Simulation summary

Ga4PAsSb2 (Pm) was studied in SevenNet-l3i5 (machine-learned potential), where its θD from the mean sound velocity equals 254.9 K.
SnNa2O3 (Cmcm) was studied in GGA-PBEsol, where its θD from the mean sound velocity equals 352.9 K.
NiAgZr2 (P4/mmm) was studied in GGA-PBEsol, where its θD from the mean sound velocity equals 255.0 K.
Within WC, AsCuS2 (P3m1) is found to have a θD from the mean sound velocity of 339.2 K.
TiNbB2 (P4/mmm) was studied in GGA-PBE, where its θD from the mean sound velocity equals 677.6 K.
Within MACE-MPA-0+D3(BJ) (machine-learned potential), Ga4P3As (Amm2) is found to have a θD from the mean sound velocity of 366.9 K.
Within r²SCAN, WTiC (P3m1) is found to have a θD from the mean sound velocity of 498.0 K.
CGeSi4 (Imm2) was studied in PET-MAD-S 1.6 (machine-learned potential), where its θD from the mean sound velocity equals 584.6 K.
Within DFT-LDA, InBP2 (P-4m2) is found to have a θD from the mean sound velocity of 428.5 K.
AgTlS (Pnma) was studied in GGA-PBEsol, where its θD from the mean sound velocity equals 146.3 K.
Within r²SCAN, Mg2CaSb2 (P-3m1) is found to have a θD from the mean sound velocity of 297.0 K.
GaInSc2Se6 (R3) was studied in GGA-PBEsol, where its θD from the mean sound velocity equals 240.3 K.
ZnGeN2 (R-3m) was studied in DFT-LDA, where its θD from the mean sound velocity equals 597.9 K.
orthorhombic perovskite NbKO3 was studied in GGA-PBE, where its θD from the mean sound velocity equals 443.9 K.
Experiment gives Co (Fm-3m) a Debye temperature of 410 K (cubic). Co (Fm-3m) was studied in DFT-LDA, where its θD from the mean sound velocity equals 579.0 K.
Within SevenNet-l3i5 (machine-learned potential), Ga2In2As3Sb (Cm) is found to have a θD from the mean sound velocity of 222.3 K.